{"formula": "AsO6PtSr", "sg": "P312", "xc": "r²SCAN", "electrons per atom (filled shells, Pt 5d)": 7.4, "band centre from the Fermi level (filled shells, Pt 5d) [eV]": -4.24, "electrons per atom (filled shells, As 4s)": 0.7, "band centre from the Fermi level (filled shells, As 4s) [eV]": -9.53, "electrons per atom (filled shells, As 4p)": 1.1, "band centre from the Fermi level (filled shells, As 4p) [eV]": -5.83}